Computed values

When Zn_4 cluster supported on a WS2 monolayer (lowest flat-lying form) is calculated with r2SCAN+rVV10, the minimum Zn-Zn interatomic distance in the cluster is 2.61 Å, the shortest bond length to surface S is 2.99 Å, the net atomic charge summed over the cluster, Bader method is 0.37 e, the net spin magnetisation of the cluster by Hirshfeld partitioning is 0.0 μ_B and the cluster–substrate binding energy excluding the relaxation of the detached cluster (positive = bound) is 1.10 eV.